{"compound": "baddeleyite-type hafnia", "system": "selenium on the oxygen site (Se_O), charge +1, spin 1/2, on the O site with 3 Hf at a mean 2.08 Å, about C1 symmetry, nucleus: O with 4 Hf at 2.13 to 2.32 Å, 2.93 Å from the atom with the most spin", "method": "r2SCAN on HSE06 geometries", "remark": "this charge is never the stable one; in a test radical the isotropic part was over 25% off the all-electron value", "isotropic part of the ¹⁷O hyperfine tensor [MHz]": -10.3, "anisotropic ¹⁷O hyperfine coupling constant b (A∥ = a + 2b) [MHz]": -3.15}